DFT results

formula, symmetry, system, theory, remark, result
Cs4Ag2PAs, "Amm2, orthorhombic", -, MS2, doubtful: it includes the strain energy of another functional's geometry, heat of formation -0.3 eV atom⁻¹
CrMoPt2Ni12, Cmmm, -, MACE-MPA-0 (machine-learned potential), -, average volume per atom 12 Å³/atom
BeP2, P21/c, at 10 GPa, HSE06 hybrid DFT, -, longest Be bond length in the first coordination shell 2.139 Å; volume change -9.015 %
BaAg2ZnPb, Imm2, -, HISS, -, calculated band gap 0.0 eV
FePt2Ni, P2/m, -, GGA-PBEsol, -, average volume per atom 13 Å³/atom
Fe4Cu3Pt2, Imm2, -, MACE-MPA-0 (machine-learned potential), without LO-TO splitting, ω_max(Γ) 218 cm^-1
MoMnIrGe, "F-43m, cubic", uniaxially strained by -2% along [001], GGA-PBEsol, doubtful, crystal density 12.70 g/cm³; mean NN distance 2.604 Å; minimum first-shell coordination distance d_min of Ir 2.604 Å; longest Ir bond length in the first coordination shell 2.604 Å; mean ε_trans 0.735 %
1T-HfSe2, P-3m1, -1.5% uniaxial strain along [0001], MN12-SX, -, average electron effective mass 0.52 m0
Nb, Im-3m, "-3% uniaxial strain along [001], other dimensions held", rev-vdW-DF2, -, electronic density of states near the Fermi level (within about 0.2 eV) 1.508 states/eV per atom; mean magnitude of the group velocity on the Fermi surface 5.616 10⁵ m/s; elastic strain energy 13.02 meV per atom; uniaxial normal stress (compression negative) -7.996 GPa
ScOBr, "C2/m, monoclinic", -, HSE06+D3(BJ), -, calculated lowest direct bandgap 4.924 eV
TaReTe4, "Pmma, orthorhombic", -, HSE06 hybrid DFT, -, median photon energy of the optical transitions 3.499 eV
Zr4HfWN6, "C2/m, monoclinic", -, vdW-DF-C09, -, electronic density of states near the Fermi level (within about 0.4 eV) 0.325 states/eV per atom
VWIn, P3m1, on the lattice of VWAl, r2SCAN meta-GGA, -, calculated band gap 0.0 eV
W3MoSe4Te4, "Cm, monoclinic", uniaxially strained by +2% along [100], rev-vdW-DF2, -, calculated band gap 0.9 eV
NbVRu3Si2, "R3m, rhombohedral", -, PET-OMAD-S (machine-learned potential), -, average volume per atom 14 Å³/atom
CaRh3Ga2, "P6/mmm, hexagonal", -, MS1, -, electronic density of states near the Fermi level (within about 0.2 eV) 0.504 states/eV per atom